r²SCAN gives a (010)-oriented slab of MnIr5 (film thickness ~11 Å) a density of states N(E) averaged over approximately EF ± 0.2 eV of 1.089 states/eV per atom, a spin polarization ratio near the Fermi energy of 21.51 % and a maximum local spin moment of 3.364 μ_B.